Calculated properties

1. Co1 Ga1 Nb1 Rh1 (#216), (110)-oriented surface, 4.3 Å thin film: HSE06 electron work function 4.38 eV
2. Bi1 K1 Pb1 (#186), (10-10)-oriented surface, 16.1 Å thin film: MVS electron work function 3.46 eV
3. RbSnCl3 (Amm2), (010) surface, 15.2 Å film: PET-OMat-S (machine-learned potential) (remark: doubtful: the cells may differ in a second way, such as a distortion that only some of them made, so their differences needn't come from the stated change) E<sub>surf</sub> 0.01 J/m²
4. Ag1 Au2 Zn1 (#123), neutral N interstitial defect, relative to the pure elements, supercell of 32 atoms: r2SCAN formation energy E<sub>f</sub> 2.76 eV